Neutral Ga on the Al site (GaAl) in YGaAl₂N₄ (P4̄2m) (relative to the pure elements, supercell of 32 atoms) was studied in PBE, where its formation energy E_f equals 1.7 eV. Neutral Sb on the P site (SbP) in Al₅PAs₃Sb (R3m) (relative to the pure elements, supercell of 40 atoms) was studied in PET-OMat-S (machine-learned potential), where its formation energy E_f equals 1.0 eV. Neutral interstitial Ga (Gaᵢ) in In₂GaAlN₄ (Pm) (relative to the pure elements, supercell of 32 atoms) was studied in SevenNet-l3i5 (machine-learned potential), where its formation energy E_f equals 4.0 eV. Within LDA, neutral As on the P site (AsP) in InGa₂PAs₂ (Imm2) (relative to the pure elements, supercell of 30 atoms) (remark: doubtful: it includes the strain energy of another functional's geometry) is found to have a formation energy E_f of 0.0 eV. Within LDA, a neutral Te interstitial in W4Se7Te (P3m1) (36-atom cell, from the pure elements) (remark: doubtful: it includes the strain energy of another functional's geometry) is found to have a formation energy E_f of 2.5 eV. A neutral Pt monovacancy (VPt) in pyrite-type PtSb₂ (24-atom host supercell, Sb-rich regime) was studied in PBE, where its formation energy E_f equals 1.7 eV. A neutral Te vacancy in CsRbTeBr6 (F-43m) (36-atom cell, from the pure elements) was studied in PBE+D3 (remark: doubtful: it includes the strain energy of another functional's geometry), where its formation energy E_f equals 4.4 eV. Within r2SCAN, a neutral O interstitial defect (Oᵢ) in K₃ClI₂ (C2/m) (24-atom supercell, +2.4% in-plane biaxial strain, (112̄0)-oriented in the ordered crystal's frame, pure-element reservoirs) (remark: doubtful: it includes the strain energy of another functional's geometry) is found to have a formation energy E_f of 0.7 eV. A neutral Nb monovacancy (VNb) in Sr₃Nb₂TiO₉ (P3̄m1) (relative to the pure elements, supercell of 30 atoms) was studied in SevenNet-0 (machine-learned potential), where its formation energy E_f equals 4.3 eV. Neutral P on the As site (PAs) in Al₂PAs (Cm) (36-atom supercell under -3.6% (112̄0) biaxial strain ({110} of the parent cubic lattice), pure-element chemical potentials) was studied in PBE (remark: doubtful: it includes the strain energy of another functional's geometry), where its formation energy E_f equals -0.5 eV. A neutral Si vacancy in fluorite-type CoSi2 (Fm-3m) (24-atom cell, Si-rich) was studied in r2SCAN (remark: doubtful: it includes the strain energy of another functional's geometry), where its formation energy E_f equals 2.8 eV. A neutral Ge-on-Si antisite in Mg2GeSiO6 (R3) (40-atom cell, from the pure elements) was studied in optB88-vdW (remark: doubtful: it includes the strain energy of another functional's geometry), where its formation energy E_f equals 3.3 eV. Within SevenNet-l3i5 (machine-learned potential), a neutral S monovacancy (VS) (site 3 of 3) in Zn₅S₃SeTe (Cm) (relative to the pure elements, supercell of 30 atoms) is found to have a formation energy E_f of 3.2 eV. Within MACE-MPA-0 (machine-learned potential), neutral interstitial Cu (Cuᵢ) in ThCu₂Si₂ (I4/mmm) (relative to the pure elements, supercell of 25 atoms) is found to have a formation energy E_f of 3.4 eV. Neutral Sc on the Al site (ScAl) (5-fold site) in ScAl₃O₆ (P3̄m1) (relative to the pure elements, supercell of 40 atoms) was studied in PBEsol, where its formation energy E_f equals -0.1 eV. Within PBEsol, a neutral C monovacancy (VC) (next to 6 W) in TaW₂C₃ (P6̄m2) (relative to the pure elements, supercell of 24 atoms) is found to have a formation energy E_f of 2.2 eV.